Within TASK, an O vacancy near the interface of SiO2 on both polar faces of 4H-SiC (d = 0.9 Å into a-SiO2 from interface 1, 4H-SiC(0001) Si face / a-SiO2, 2 Si nearest neighbors) (remark: one site in one model; a metastable level in HSE06; the same calculation in HSE06 missed its lab check) is found to have a +2/+1 trap level above the valence band edge of 4H-SiC of 0.19 eV.
a near-interface C dangling bond backed by three Si, Al2O3 on 4H-SiC(0001) (distance from interface 2 1.0 Å, within 4H-SiC, (000-1) C-face in contact with Al2O3) was studied in TASK (remark: one site in one model; one charge is only metastable; the same calculation in HSE06 failed its lab check), where its +1/0 trap level above the valence band edge of 4H-SiC equals -0.43 eV.